Simulation summary

| Formula | Symmetry | Case | Theory | Result |
|---|---|---|---|---|
| HfZrO4 | I-4m2 | - | PBE0 | theoretical band gap E_g 6.46 eV |
| thortveitite-type indium pyrosilicate | - | neutral O vacancy (site 2 of 3), 33-atom supercell, elemental reference states | MACE-MPA-0 (machine-learned potential) | ΔE_f 5.48 eV |